First-principles data

Cs3Sb2Br3Cl6 (P-3m1, No. 164) by r²SCAN+rVV10 -> nearest neighbours (Sb–Cl) 2.51 Å, nearest neighbours (Sb–Br) 2.92 Å, nearest neighbours (Cs–Cl) 3.68 Å, nearest neighbours (Cs–Br) 3.83 Å
Cs2Sb4O7 (P-1) by DFT-r2SCAN -> mean Bader basin volume (Cs) 38.3 Å³, mean Bader basin volume (Sb) 23.3 Å³, mean Bader basin volume (O) 16.7 Å³